Computed values

monoclinic zirconia, iridium-on-zirconium substitution, charge +1, spin 1, about C1 symmetry, nucleus: Zr with 7 O at 2.04 to 2.27 Å, 3.21 Å from the atom with the most spin | r2SCAN on HSE06 geometries (remark: hardly checked against measurements for such a metal; the ground state is unsure; the isotropic part is numerically unsure by about 3 MHz; the isotropic part lacks core polarization; in a test radical the isotropic part was over 25% off the all-electron value) | isotropic component of the ⁹¹Zr hyperfine tensor -10.0 MHz
HZO in Pc, monoclinic, pair made of an aluminum-on-zirconium substitution and an yttrium-on-zirconium substitution, polar orthorhombic phase, Hf and Zr in alternate (001) planes, charge -1, spin 1/2, about C1 symmetry, nucleus: Zr with 7 O at 2.06 to 2.25 Å, 3.6 Å from the atom with the most spin | HSE06 hybrid DFT (remark: this charge is never the stable one; the isotropic part is numerically unsure by about 3 MHz; the isotropic part lacks core polarization) | isotropic component of the ⁹¹Zr hyperfine tensor 4.60 MHz